Simulation summary

Compound & Case & Functional & Bader charge of Te (mean over 2 atoms 3.1 Å from the defect's centre) [e] & Bader charge of Te (one atom 3.3 Å from the defect's centre) [e] & Bader charge of Cd (mean over 3 atoms 4.2 Å from the defect's centre) [e] & Bader charge of Cd (mean over 4 atoms 4.8 Å from the defect's centre) [e] & Bader charge of Te (mean over 3 atoms 4.9 Å from the defect's centre) [e] & Bader charge of Cd (mean over 2 atoms 5.3 Å from the defect's centre) [e] \\
\hline
cubic CdTe & tellurium–cadmium divacancy, charge state +2 & r2SCAN & -0.29 & -0.53 & 0.58 & 0.58 & -0.58 & 0.57 \\